Compound	Case	Method	Aluminum-27 nuclear quadrupole coupling eQV_zz/h [MHz]	Voronoi atomic spin population ρ [electrons]
AlN	boron-gallium pair (B_Al–Ga_Al), charge +1, spin 1/2, about C1 symmetry, nucleus: Al with 4 N at 1.87 to 1.90 Å, 1.9 Å from the atom with the most spin	r²SCAN on HSE06 geometries	5.24	0.000